First-principles data

formula; symmetry; case; functional; result
CrZrNbN3; I4mm; -; DFT (PBEsol); "elastic constant C44 80.52 GPa; Poisson's ratio (Hill average) 0.286; longitudinal speed of sound in a polycrystal 7.551 km/s; transverse speed of sound in a polycrystal 4.137 km/s; elastic Debye temperature 627.3 K"
F6 Re1 Sr1; R3̄; -; DFT (r2SCAN); "hole mass (harmonic mean over directions) 8.752 m_e; largest spin moment on one atom 2.425 μB"
CuCdGaS3; Cm; P1 order with 57% unlike pairs; DFT (PBEsol); "highest zone-centre vibration of the computed cell 362.6 cm⁻¹; energy relative to the Cm order 13.26 meV/atom"
Mo2 O8 W1; C2/m; -; MACE-MPA-0 (machine-learned potential); lowest optical phonon at the zone centre (negative if imaginary) 37.30 cm⁻¹
La2 Lu1 O9 Y3; P3m1; -3.6% uniaxial deformation along [0001], cell otherwise fixed; DFT (r2SCAN); "mean distance to the nearest neighbour 2.299 Å; shortest distance from O to its first shell of neighbours 2.181 Å; longest distance from O to its first shell of neighbours 3.113 Å"
SrYMg4Pt2; Amm2; -2% uniaxial strain along [100]; DFT (r2SCAN); "longest distance from Y to its first shell of neighbours 3.497 Å; mean transverse strain 0.600 %"
Au1 Cs1 Hg1 O2; Cmme; -; DFT (r2SCAN); mean electron mass 1.28 m_e
Ga1 In3 Se3 Te1; R3m; uniaxial [112̄0] strain of -1.6%; TM; theoretical band gap 0.32 eV